Simulation summary

Mo(N(CH3)2)4 adsorbed on Mo(321) precovered with 3.0 N(CH3)2 per nm², slab area 1.67 × 10⁻¹⁴ cm² per cell / rev-vdW-DF2 / internal Mo-H bond length of the adsorbate 2.06 angstrom / internal C-H bond length of the adsorbate 1.15 angstrom